DFT results

| formula | case | functional | work of adhesion W_ad with α-Al₂O₃(0001) from a machine-learning potential (structure relaxed with that potential, not DFT) [J/m^2] |
|---|---|---|---|
| L12 hafnium trialuminide | partner: sapphire(0001), face: (1 1 1) | a learned potential, on a structure that it relaxed and DFT didn't | 0.87 |